DFT results

Q: What does PBE0-D3(BJ)//ωB97X-D3(BJ) give for the gas-phase dissociative ionization e⁻ + C6F12O → i-C3F7 + CF3CF2CO⁺ + 2 e⁻ (parent molecule: perfluoro(2-methyl-3-pentanone))?
A: The 0 K thermochemical threshold energy is 11.67 eV.

Q: What does LDA give for perovskite SrTiO3 with 1 Hf for Ti in 4 formula units ((110) film at -2% biaxial strain, space group P1, pseudocubic axes a ≤ b, single domain at 0 K and fixed strain) (remark: the same calculation in r2SCAN+rVV10 missed its lab check; for one orientation of the dopants; seems to include a switch that may be irreversible; the cell is polar, so this may be a frozen ferroelectric's response; r2SCAN+rVV10 missed a lab check of how strain shifts anatase's soft mode; omits the quantum motion that keeps real SrTiO3 non-polar)?
A: The induced polarization along the film normal at E = 1 MV/cm (softer bias polarity) is 25.70 μC/cm² and the out-of-plane energy storage density at 1 MV/cm (softer polarity) is 2.95 J/cm³.

Q: What does PBEsol ΔSCF on r2SCAN+rVV10 geometries give for a surface Ir atom (bonded to 9 Ir, and to Si of the adsorbate; 0.1 Å above the adsorbate-free surface's top heavy atom) beside intact adsorbed SiHCl3 on Ir(111) (clean surface) (adsorbate coverage of 0.98 per nm²) (remark: its lab check passed, but had no case like this; partly dissociated, with a bond stretched by over 18%; at best metastable, as a reacted form is lower)?
A: The binding energy of the Ir 4f7/2 photoemission line (zero at the Fermi level, calibrated using one measured line) is 60.48 eV and the iridium 4f7/2 core-electron binding energy shift (ΔCEBE) from the same level in the substrate is -0.33 eV.

Task: estimate the LDA result for a rutile TiO$_2$ supercell (8 formula units) containing 1 oxygen vacancy and 2 Al substituting for Ti (film orientation: (100), biaxial strain: +1%, configuration: lowest-energy found, space group: P1, axes: ideal rutile, single domain, T: 0 K, strain fixed) (remark: the same calculation in r2SCAN+rVV10 missed its lab check; undoped rutile TiO2 comes out much too soft).
Answer: effective out-of-plane k value over ±1 MV/cm 30.1, induced out-of-plane polarisation at a field of 1 MV/cm, in the stiffer sense 2.49 μC/cm² and energy density ∫E dP on charging to 1 MV/cm in the stiffer of the two out-of-plane directions 1.23 J/cm³

Q: What does transition-state theory on PBE0-D3(BJ)//ωB97M-V give for the gas-phase reaction Ni(dmap)2 + NH3 → Ni(NH2)(dmap) + Hdmap (dmap: 1-dimethylamino-2-propoxo) (remark: not checked against measurements; the saddle lies below the separated products; a ground state's spin is unsure; the products need a change of spin; the barrier from the reactants' complex may be much higher)?
A: The log10 of the effective first-order rate constant in s⁻¹ for 100 Pa of coreactant at 200 °C is -4.0, the log10 of the effective first-order rate constant in s⁻¹ for 100 Pa of coreactant at 300 °C is -2.9 and the log10 of the effective first-order rate constant in s⁻¹ for 100 Pa of coreactant at 400 °C is -2.0.

Q: What does optB88-vdW//r2SCAN+rVV10 give for the reaction O-H* + Ru(EtCp)2 → O-Ru(EtCp)* + EtCpH (Ru(EtCp)2 = bis(ethylcyclopentadienyl)ruthenium) at a full inhibitor layer of butanoic acid (bound by nPrCOOH + OH* → C4H7O2* + H2O; 3.4 per nm²), less one molecule per cell, on amorphous SiO$_2$ with 4.1×10¹⁴ OH/cm² (1.45 nm² supercell) (remark: not checked against measurements; one patch of a glass that a learned potential made; the slab has a lower form)?
A: The E(adsorbed products) − E(separated reactants) is -0.04 eV.

Q: What does r2SCAN+rVV10 give for Si(nPr)(OMe)3 adsorbed on TiN(111), with a full layer of O in the places of the next N (coverage 0.68 per nm², intact) (remark: an idealized termination; a bond of the surface opens)?
A: The shortest O-Ti bond length between adsorbate and surface is 2.16 angstrom, the largest Δr(Si–O) upon adsorption is 0.037 angstrom, the largest Δr(C–O) upon adsorption is 0.031 angstrom and the largest Δr(Si–C) upon adsorption is -0.021 angstrom.

Task: estimate the rev-vdW-DF2 result for BHF2 adsorbed on Mo(110) (remark: this method missed its lab check).
Answer: adsorption energy ΔE$_{ads}$ (exothermic negative) -1.16 eV and formation energy E$_f$ with respect to gaseous HF, BH$_3$ and H$_2$ -4.12 eV

Task: estimate the r2SCAN-D4//ωB97X-D3(BJ) result for electron-impact polar dissociation of BaH gas to H⁻ + Ba⁺ (remark: not checked against measurements).
Answer: 0 K thermochemical threshold energy 6.66 eV

Q: What does HSE give for an O vacancy with added F near the interface of Al2O3 on As-terminated In0.5Ga0.5As(001) (1.0 Å into the amorphous Al2O3 from interface 1, the upper As-terminated (001) face of In0.5Ga0.5As against Al2O3) (remark: one site in one model; shallow levels aren't counted)?
A: The stable charge state q for E$_F$ anywhere in the In$_{0.5}$Ga$_{0.5}$As band gap is 1 e.

Task: estimate the PBEsol on HSE06 geometries result for a pair made of gallium-site tin and a vacant gallium site in monoclinic InGaZnO$_4$ (P2/m, no. 10) (Ga and Zn ordered in rows, charge -1, spin 1/2, about C1 symmetry, nucleus: Sn with 5 O at 1.94 to 2.06 Å, part of the defect, 4.01 Å from the atom with the most spin) (remark: this charge is never the stable one; the isotropic part lacks core polarization).
Answer: isotropic component of the tin-119 hyperfine tensor 8.31 MHz and axial hyperfine parameter b(¹¹⁹Sn) in A∥ = a + 2b 0.41 MHz

Q: What does rev-vdW-DF2 give for CO-precovered (3.6 nm⁻²), Si-terminated CoSi$_2$(111) with adsorbed SiH$_4$ (surface cell area 1.12 nm²) (remark: this method missed its lab check on clean surfaces)?
A: The adsorption energy ΔE$_{ads}$ (exothermic negative) is -0.28 eV and the E$_{ads}$ − E$_{ads}$(clean surface), positive if weaker is -0.07 eV.

Q: What does PBE0-D3(BJ) on a saddle from the learned potential OrbMol-v2 give for the gas-phase oxidative addition Ru(C2H5)Cp(CO) + H2 → RuH2(C2H5)Cp(CO) (remark: not checked against measurements; DFT didn't confirm this saddle)?
A: The transition-state energy without ZPE or thermal corrections vs. the free reactants (singlet route, step 2 of 2) is -54.3 kJ mol⁻¹.

Task: estimate the PBE0-D3(BJ)//ωB97X-D3(BJ) result for the reaction ICl$_3$(g) + e⁻ → ICl$_2$⁺(g) + Cl(g) + 2e⁻ (remark: not checked against measurements).
Answer: 0 K thermochemical threshold energy 10.66 eV

Q: What does r2SCAN+rVV10 give for lanthanum and fluorine co-doped monoclinic HfO$_2$ (P21/c) with cation-site and anion-site dopant fractions of 6.25% and 3.12% respectively (stress-free, Hf$_{30}$La$_2$O$_{62}$F$_2$ SQS supercell, one configuration)?
A: The La effective coordination number is 6.7, the average bond length l$_{av}$ of La is 2.347 angstrom, the Hf effective coordination number is 6.7, the average bond length l$_{av}$ of Hf is 2.128 angstrom, the O effective coordination number is 3.4 and the average bond length l$_{av}$ of O is 2.135 angstrom.

Task: estimate the ωB97M-V/SMD//B3LYP-D4 result for Si–H cleavage of Si(OH)$_2$F-H by F⁻ (in water) (3 additional explicit water molecules, 1 M etchant, associative mechanism) (remark: this method missed its lab check).
Answer: gas-phase electronic contribution to the activation free energy at 25 °C 97.1 kJ mol⁻¹, contribution of implicit solvation to the free energy of activation at 25 °C 1.3 kJ mol⁻¹, zero-point energy contribution to the Gibbs free energy of activation at 25 °C -18.9 kJ mol⁻¹, thermal enthalpy component of the free energy barrier at 25 °C 0.5 kJ mol⁻¹ and −TΔS‡ at 25 °C -4.3 kJ mol⁻¹